DFT results

Within rev-vdW-DF2, MoO2Cl2 adsorbed on Mo(321) already carrying 10.8 H adatoms per square nanometre (periodic surface cell of 1.11 square nanometres) (remark: a pose with a barely broken bond is lower; an adsorbed state may be short-lived; it may split as it lands) is found to have a net Bader charge on the adsorbate of -2.15 e, a work function change on adsorption of -0.11 eV and a highest harmonic wavenumber of the adsorbate of 530 cm-1.
RhCl(CO)2 adsorbed on Rh(111) already carrying 23.8 B adatoms per square nanometre (periodic surface cell of 1.01 square nanometres) was studied in rev-vdW-DF2 (remark: the surface itself rearranges; an adsorbed state may be short-lived; it may split as it lands; the layer has a lower arrangement that the search missed), where its net Bader charge on the adsorbate equals -0.84 e, its work function change on adsorption equals 0.29 eV and its highest harmonic wavenumber of the adsorbate equals 1897 cm-1.